Calculations on Ba1 Ca1 Zn1 (P4/nmm, no. 129) with DFT-PBEsol yield a V/N of 33.9 A^3/atom.
With HISS, we obtain for Se substituting for I in a sheet of CaI2 (1 in 24) a calculated maximum bandgap in the neighbourhood of the Fermi energy of 3.131 eV, a calculated E$_{gap}$ (HOMO-LUMO) of 2.314 eV, a M$_{tot}$ per cell of 1 μB and a maximum atom-resolved spin moment of 0.707 μB.
With PET-OMat-S (machine-learned potential), we obtain for LaYPt2 (Amm2) a formation energy from the elements of -1.21 eV/atom.
With DFT-PBEsol, we obtain for Sb incorporated on the S sublattice (site 3 of 3) in Pb6 S5 Se1 (Pmmm, no. 47) (1 in 10) a substitutional energy of 1.98 eV.
With DFT-HSE06, we obtain for Au1 Br4 Cl2 Cu1 Rb2 (I4/mmm, no. 139) a calculated band gap of 0.83 eV.
Calculations on the (110) surface of Rb2LiAlH6 (Fm-3m) (8.4 Å film) with DFT (LDA) yield an ionization potential (IP) of 4.21 eV.
Calculations on the (010) surface of Mg5 S1 Se4 (Immm, no. 71) (8.1 Å film) with PET-OMat-S (machine-learned potential) yield a specific surface energy of 0.33 J/m2.
With optB88-vdW, we obtain for a freestanding sheet of S2 Se2 Ta1 W1 (Cm, no. 8) (3 layers) (remark: doubtful) a workfunction of 5.99 eV.
Calculations on Fe1 S4 V2 (Pm, no. 6) with PET-OMat-S (machine-learned potential) yield a bulk modulus K of 62 GPa.
Calculations on Pd1 Ta6 V2 (Immm, no. 71) with PET-OMat-S (machine-learned potential) yield a V/N of 16.9 A^3/atom.
With rVV10, we obtain for Bi incorporated on the Te sublattice (site 3 of 6) in Hg2 Mg1 Te3 (P3m1, no. 156) (1 in 18) a calculated E$_{gap}$ (HOMO-LUMO) of 0.000 eV.
With DFT-PBEsol, we obtain for the (001) surface of O6 Pb2 Ru1 Sr1 (P2$_{1}$/c, no. 14) (16.6 Å film) a workfunction of 3.98 eV.
With Hartree-Fock, we obtain for Si incorporated on the P sublattice in Ca1 O8 P2 Ti1 (C2/m, no. 12) (1 in 6) a M$_{tot}$ per cell of 1 μB and a maximum atom-resolved spin moment of 0.810 μB.
With HISS, we obtain for a film with its surfaces parallel to the (110) planes of Ga2 Pd1 Ru1 (about 9 Å thick, with Sn for the outermost Ga) an average DOS within approximately ±0.2 eV of the Fermi level of 0.290 states/eV per atom.
Calculations on the (110) surface of Al1 Li1 Mo1 Os1 (F-43m, no. 216) (10.6 Å film) with r2SCAN+SOC yield an average DOS within approximately ±0.2 eV of the Fermi level of 0.572 states/eV per atom.
With DFT-HSE06, we obtain for a freestanding sheet of Ge1 S2 Se2 Sn1 (P2$_{1}$/m, no. 11) (1 layer) (remark: doubtful: it includes the strain energy of another functional's geometry) a formation energy from the elements of -0.26 eV/atom.